At the r²SCAN level, nickel germanide in P6$_{3}$/mmc, #194 shows a Drude plasma energy ħΩ_p of 7.37 eV, an rms band velocity at the Fermi level of 8.04 ×10⁵ m/s, an electrical resistivity times electron MFP of 7.64 ×10⁻¹⁶ Ω m², a minimum plasma frequency of 5.92 eV, a highest plasma frequency ω$_{p}$ in any direction of 8.00 eV and a product of resistivity and electron mean free path along the most favourable axis of 6.46 ×10⁻¹⁶ Ω m². According to r²SCAN, the Mössbauer hyperfine parameters of 119Sn in SnTaO$_{3}$ in C2, #5 has an average isomer shift relative to CaSnO$_{3}$ or SnO$_{2}$ of 2.45 mm/s. According to r²SCAN, LaIr$_{2}$Si$_{2}$ in P4/nmm, #129 has an interband imaginary permittivity ε″ at 0.5 eV of 36, an interband imaginary permittivity ε″ at 0.75 eV of 27, an interband imaginary permittivity ε″ at 1 eV of 36, an interband imaginary permittivity ε″ at 1.25 eV of 26, an interband imaginary permittivity ε″ at 1.5 eV of 26 and an interband imaginary permittivity ε″ at 2 eV of 14. According to r²SCAN, Nb$_{2}$MoFe in P4/mmm, #123 has a reflectance (λ = 450 nm) of 59 %, a reflectance (λ = 550 nm) of 59 %, a reflectance (λ = 633 nm) of 58 % and a reflectance (λ = 650 nm) of 57 %.